DFT results

Crystal & Space group & Functional & Density of states within about 0.2 eV of the Fermi energy [states/eV per atom] \\
\hline
Ti3Te4 & R-3m, No. 166 & DFT (r2SCAN) & 0.814 \\